monoclinic As2Ba6K3O3Sb (C2/m); DFT (LDA); mean electron effective mass: 0.12 electron masses
NaZnGa2 (Cmcm); DFT-PBEsol; volume: 18 Å³ per atom